Calculated properties

r²SCAN molecular dynamics predicts that the recoil ejection of TiF from the surface of initially bare TiN(100), then modified (N replaced by 3 F: 1.4 per nm²) (kick along the outward normal to the group TiF as a whole, which has 4 Ti-N and 1 Ti-F bonds to the surface and whose Ti lies 1.79 Å below the highest atom, 0.71 nm² cell at 0 K, one trajectory after a recoil of 8.397 eV) has a kinetic energy of TiF along the surface normal at t = 10.41 fs of 7.70 eV, a kinetic energy of TiF along the surface normal at t = 22.28 fs of 6.13 eV, a kinetic energy of TiF along the surface normal at t = 35.51 fs of 4.31 eV, a kinetic energy of TiF along the surface normal at t = 50.51 fs of 2.83 eV, a kinetic energy of TiF along the surface normal at t = 70.16 fs of 1.86 eV and a kinetic energy of TiF along the surface normal at t = 92.61 fs of 1.33 eV.